Simulation summary

HfN [P6_3/mmc], -1.2% uniaxial strain along [0001]
functional: PBE
electronic DOS in a window of about ±0.2 eV centered on the Fermi energy: 0.248 states/eV per atom
ΔE vs. the undeformed cell: 2.750 meV per atom
uniaxial stress σ (positive in tension): -6.317 GPa

TiWSi4 [F222]
functional: PBEsol
electronic DOS in a window of about ±0.2 eV centered on the Fermi energy: 0.334 states/eV per atom

MnCoPd3Ni3 [P-4m2], -3% biaxial strain in the (001) plane
functional: PW91
electronic DOS in a window of about ±0.2 eV centered on the Fermi energy: 1.063 states/eV per atom
spin polarization around the Fermi energy: -62.04 %
largest single-site spin moment (m_max): 3.646 Bohr magnetons

Zn2C [Pnnm], on the lattice of Cu2C
functional: PBEsol+D3(BJ)
electronic DOS in a window of about ±0.2 eV centered on the Fermi energy: 0.087 states/eV per atom

V2Ag4GaSi [R-3m]
functional: PBEsol
electronic DOS in a window of about ±0.2 eV centered on the Fermi energy: 0.951 states/eV per atom
spin polarization around the Fermi energy: 65.88 %
largest single-site spin moment (m_max): 2.183 Bohr magnetons

ScLuTi2O6 [P-3m1], +1.6% biaxial strain in the (10-10) plane
functional: PBE
electronic DOS in a window of about ±0.2 eV centered on the Fermi energy: 0.469 states/eV per atom
spin polarization around the Fermi energy: 58.87 %
largest single-site spin moment (m_max): 0.452 Bohr magnetons
ΔE vs. the undeformed cell: 5.273 meV per atom
average in-plane stress (σ_xx + σ_yy)/2 (tensile > 0): 4.232 GPa

CrWN2 [Pmm2], +4.5% shear strain between [010] and [001]
functional: r2SCAN
remark: doubtful
electronic DOS in a window of about ±0.2 eV centered on the Fermi energy: 0.625 states/eV per atom
average v_F: 3.305 10⁵ m/s
ΔE vs. the undeformed cell: 13.87 meV per atom
shear stress component: 10.74 GPa

MnFePd6 [Fm-3m]
functional: PBE
electronic DOS in a window of about ±0.2 eV centered on the Fermi energy: 0.814 states/eV per atom
spin polarization around the Fermi energy: -22.63 %
Hill-averaged shear modulus G_H: 61.94 GPa
aggregate Young's modulus Y (VRH): 164.8 GPa
second-order elastic constant C11: 208.6 GPa
second-order elastic constant C12: 137.8 GPa

CdPbO2 [P4/mmm], on the lattice of CdHgO2
functional: WC
electronic DOS in a window of about ±0.2 eV centered on the Fermi energy: 0.108 states/eV per atom

PdTaNbS6, atomically thin sheet, +1% biaxial strain in its plane
functional: PBE
electronic DOS in a window of about ±0.2 eV centered on the Fermi energy: 0.166 states/eV per atom

WP2 [C2/m]
functional: PBE
electronic DOS in a window of about ±0.2 eV centered on the Fermi energy: 0.267 states/eV per atom

RhCo [Cmmm]
functional: PW91
electronic DOS in a window of about ±0.2 eV centered on the Fermi energy: 1.453 states/eV per atom
average v_F: 3.443 10⁵ m/s
spin polarization around the Fermi energy: -40.77 %
largest single-site spin moment (m_max): 1.914 Bohr magnetons